Simulation summary

| crystal | symmetry | theory | result |
|---|---|---|---|
| perovskite KTO | - | r²SCAN+rVV10, averaged at 300 K | mean hole mass 1.995 mₑ |
| LiPd$_{2}$Al$_{4}$ | R-3m, No. 166 | DFT-r2SCAN | volume 15.3 Å³/atom |
| HoIn$_{3}$ | Pm-3m, No. 221 | DFT-PBEsol | mean linear thermal expansion at 300 K in the full quasi-harmonic approximation by PBEsol 19.7 10⁻⁶/K; share of the positive part of the expansion at 300 K that modes with a negative Grüneisen parameter cancel, by PBEsol 0.0 %; adiabatic warming under pressure at 300 K by PBEsol 9.0 K/GPa |
| CsIr2As2 | I4/mmm | DFT-r2SCAN | phonon-limited resistivity at 300 K 28.5 μΩ cm |
| Mg$_{2}$VN$_{3}$ | Cc, No. 9 | evGW0 from r²SCAN | least direct gap by evGW0 4.11 eV |
| TiVMoB$_{2}$ | Pmc2$_{1}$, No. 26 | isotropic Eliashberg theory in r²SCAN | superconducting temperature by isotropic Eliashberg theory in r2SCAN 0.0 K |
| Ba$_{3}$TaCuAs$_{4}$ | Pnma, No. 62 | DFT-HSE06 | calculated least direct gap 1.60 eV; density 5.66 g/cm³; energy above competing phases 30 meV/atom |
| B2 YRh | - | DFT-PBEsol | phonon-limited resistivity at 300 K 7.1 μΩ cm |